Q: What does r²SCAN ΔSCF on r²SCAN+rVV10 geometries give for a surface O atom (bonded to H and Si, and to Hf of the adsorbate; level with the adsorbate-free surface's top heavy atom) beside the adsorbed product of the step O-Hf(NEtMe)3* + O3 → O-Hf(NEtMe)2(NMeCHMe-OOOH)* (earlier: Hf(NEtMe)4 binds at O-H and loses NEtMe as HNEtMe) on α-cristobalite SiO$_2$(101) slab with single (Q3) silanols at a coverage of 4.9 nm⁻² (coverage 0.61 per nm²) (remark: its lab check passed, but had no case like this; the product may have lower forms)?
A: The binding energy E$_b$ of the oxygen 1s level with respect to the vacuum level of the surface without adsorbates (calibrated to one measured line) is 538.90 eV, the O 1s BE shift from the substrate signal is 0.93 eV, the initial-state term of ΔE$_B$(O 1s) relative to the substrate line is 0.81 eV and the relaxation contribution to the O 1s chemical shift with respect to the substrate peak is 0.12 eV.